Calculated properties

ordered Sn₁.₅Ge₁.₅N₄ [R-3m]; DFT-PBEsol (remark: doubtful); hole mass (harmonic mean over directions) 1.127 m_e
YScIn₂Al₂N₆ [P3m1], +1% uniaxial strain along [0001]; DFT-PBEsol; hole mass (harmonic mean over directions) 0.694 m_e; energy relative to the unstrained cell 1.244 meV/atom; uniaxial stress, positive in tension 3.716 GPa
BeHgS₂ (beryllium mercury sulfide) [R3m]; DFT-r2SCAN; hole mass (harmonic mean over directions) 0.408 m_e
ordered SnS₀.₇₅Se₁.₂₅ [Cm]; DFT (LDA) (remark: doubtful); hole mass (harmonic mean over directions) 0.688 m_e
ordered Zr₀.₅Ti₀.₅O₂ [Pmn2₁]; DFT-PBEsol (remark: doubtful); hole mass (harmonic mean over directions) 4.482 m_e
gamma-tungsten trioxide; DFT-r2SCAN (remark: doubtful); hole mass (harmonic mean over directions) 1.868 m_e
hafnium germanate [P-4m2], at 4 GPa; DFT-PBE (remark: doubtful); hole mass (harmonic mean over directions) 1.647 m_e
Cs₂CdPbBr₆ (cesium cadmium lead bromide) [Fm-3m], +2% biaxial strain in the (001) plane, other dimensions held; DFT-PBEsol; hole mass (harmonic mean over directions) 0.510 m_e; energy relative to the unstrained cell 5.094 meV/atom; mean in-plane stress, positive in tension 1.092 GPa
cubic strontium chloride, -2% biaxial strain in the (001) plane; DFT-PBEsol; hole mass (harmonic mean over directions) 0.955 m_e; energy relative to the unstrained cell 5.908 meV/atom; mean in-plane stress, positive in tension -1.747 GPa
Li₅PS₄Cl₂ [Amm2], +0.75% uniaxial strain along [010]; DFT-r2SCAN; hole mass (harmonic mean over directions) 1.550 m_e
Y₃BiO₄Se₂ [Amm2]; DFT-PBEsol; hole mass (harmonic mean over directions) 0.582 m_e
BaCaYBiO₆ [F-43m]; vdW-DF (remark: doubtful); hole mass (harmonic mean over directions) 1.421 m_e